First-principles data

Tl2MgS4 in R-3m
functional: DFT (r2SCAN)
electron effective mass: 0.13 m0

Al6GaSb4As3 in R3m
functional: DFT (LDA)
electron effective mass: 0.08 m0

MgZn6Se6Te in R3m
functional: DFT (PBEsol)
remark: doubtful: the gap is so narrow that the bands may be inverted
electron effective mass: 0.09 m0

SrAg2S2 in P-3m1
functional: DFT (r2SCAN)
electron effective mass: 0.19 m0

CdNa2Te2 in P3m1
functional: DFT (r2SCAN)
electron effective mass: 0.13 m0

GeSi7C8 in P-4m2
functional: optB88-vdW
remark: doubtful
electron effective mass: 0.34 m0

CaTlSbBr5Cl in P1
functional: DFT (PBEsol)
remark: doubtful
electron effective mass: 0.75 m0

LuFrTe2 in P6_3/mmc
functional: DFT (r2SCAN)
electron effective mass: 0.44 m0

Ba3SrCl4Br4 in I4mm
functional: DFT (PBEsol)
remark: doubtful
electron effective mass: 0.74 m0

HgRb2SiSe4 in I-42m
functional: HISS
electron effective mass: 0.31 m0

ZnAgSbO4 in I-4
functional: hybrid DFT (HSE06)
electron effective mass: 0.35 m0

LaPdAs in F-43m
functional: hybrid DFT (HSE06)
electron effective mass: 0.43 m0